Computed values

Crystal & Symmetry & System & Method & Remark & Result \\
\hline
Cu & Fm3̄m & substitutional Al-Mn pair (both on Cu sites), 108-site supercell, 3.56 Å apart, on lattice sites 3.57 Å apart, sharing 4 host neighbours & r²SCAN & this method missed its lab check on indium's pairs in Cu and Ag & binding energy (positive if they attract) 0.022 eV \\
amorphous Al₂O₃ with 7.2 OH per 100 Å² of surface & - & reaction Mo(CO)6 → Mo(CO)5* + CO at a full inhibitor layer of (dimethylamino)trimethylsilane (bound by SiMe3(NMe2) + H* → SiC3H9* + C2H7N; 2.7 per nm²), 1.11 nm² cell & ωB97M-V//r²SCAN+rVV10 & not checked against measurements; one patch of a glass that a learned potential made; the separated products may be too high; the slab has a lower form & reaction energy (from the separated reactants to the separated products) 1.27 eV \\
amorphous InGaO_x (In/Ga = 1/1) & - & In atom (neighbours O at 2.09, 2.10, 2.19 and 2.19 Å; H at 1.79 Å; nearest metal In at 3.25 Å; 1.79 Å from the defect) at an O vacancy holding one H (charge -1; as H on metal; the missing O was bonded to 3 In; nearest metals In at 1.7 Å, In at 1.9 Å, In at 2.4 Å, Ga at 3.4 Å and In at 3.4 Å) & HSE06 ΔSCF on r²SCAN geometries & not checked against measurements; a learned potential made the glass; metals trap two of the electrons, and in HSE06 such forms are almost never as stable as charge +1; without the cell's charged background, about 0.2 eV higher per unit of positive charge & core-level In 3d binding-energy shift (relative to its element's mean in the defect-free film) -0.80 eV \\
bare Ru(0001) slab & - & reaction Hf(NEtMe)4 → Hf(NEtMe)3* + NEtMe* (Hf(NEtMe)4 = tetrakis(ethylmethylamido)hafnium) at a full inhibitor layer of bis(dimethylamino)dimethylsilane (bound by SiMe2(NMe2)2 → SiC6H17N2* + ½ H2; 1.9 per nm²), 1.57 nm² cell & r²SCAN+rVV10 & not checked against measurements; an unconfirmed saddle; the inhibitors move aside, over an unknown barrier & transition-state energy (relative to the separated reactants) 2.38 eV; activation barrier (from the adsorbed state) 3.21 eV; shift of the transition-state energy by the inhibitor (inhibited less uninhibited surface, each at its best site) 5.47 eV \\
amorphous In-Zn oxide (In:Zn = 2:1) & - & O atom (bonded to 4 In; 2.46 Å from the defect) at an O vacancy holding one H (charge -1; as H on metal; the missing O was bonded to 3 In and 1 Zn; nearest metals Zn at 1.8 Å, In at 1.8 Å, In at 2.2 Å, Zn at 2.9 Å and In at 3.2 Å) & r²SCAN & not checked against measurements; a learned potential made the glass; it may ionize in a larger cell; metals trap two of the electrons, and in HSE06 such forms are almost never as stable as charge +1; without the cell's charged background, about 0.2 eV higher per unit of positive charge; with the core hole its sign may differ & initial-state O 1s binding-energy shift (relative to its element's mean in the defect-free film) 0.04 eV; initial-state O 1s binding-energy shift (relative to the same atom without the defect) -0.11 eV \\
clean (100)-oriented TiN surface & - & reaction Hhfac → hfac* + H* (by O-H scission, with the H going to the surface's N; Hhfac = hexafluoroacetylacetone (enol)), 1.16 nm² cell & r²SCAN+rVV10 & this method missed its lab check on barriers & activation barrier (from the adsorbed state) 0.68 eV; transition-state energy (relative to the separated reactants) -2.66 eV \\
dissociative electron capture by gaseous SiCl₃(SH) to give SiCl₂(SH) + Cl⁻ & - & - & PBE0-D3(BJ)//ωB97X-D3(BJ) & not checked against measurements & thermochemical threshold energy at 0 K 0.99 eV \\
Gd-substituted wurtzite GaN (8.33% cation-site substitution) & - & stress-free, one quasi-random Ga44Gd4N48 cell & LDA & not checked against measurements & longitudinal sound speed along c at open circuit 7.30 km/s \\
layered hexagonal phase of Al₀.₇₅Sc₀.₂₅N with an yttrium cation fraction of 8.33%, constrained to stay flat & - & clamped to the wurtzite phase's (0001) plane at -2% biaxial strain, one quasi-random Al32Sc12Y4N48 cell & HSE06 on r²SCAN+rVV10 geometries & not checked against measurements & highest filled level relative to the wurtzite film's (aligned at the anions) 1.26 eV; lowest empty level relative to the wurtzite film's (aligned at the anions) -0.69 eV \\
reaction H2* + F* → HF* + H* on Si-terminated hexagonal MoSi2(10-11) & - & - & harmonic transition-state theory on optB88-vdW//rev-vdW-DF2 & the same calculation in rev-vdW-DF2 missed its lab check on barriers; DFT didn't follow the whole path & log10 of the forward rate constant in s⁻¹ (200 °C, per site at unit coverages) -5.1; log10 of the forward rate constant in s⁻¹ (300 °C, per site at unit coverages) -2.6; log10 of the forward rate constant in s⁻¹ (400 °C, per site at unit coverages) -0.9; log10 of the backward rate constant in s⁻¹ (300 °C, per site at unit coverages) 5.9 \\
elementary step CHCO* + * → CH* + CO* on Pt(111) & - & - & rev-vdW-DF2 & this method missed its lab check & activation barrier from the adsorbed reactant 0.75 eV \\
gas-phase dissociative ionization e⁻ + TaMeCl → TaCl + CH3⁺ + 2 e⁻ & - & - & r²SCAN-D4//ωB97X-D3(BJ) & not checked against measurements; includes a large, rough spin-orbit shift; a ground state's spin is unsure & thermochemical threshold energy at 0 K 13.34 eV \\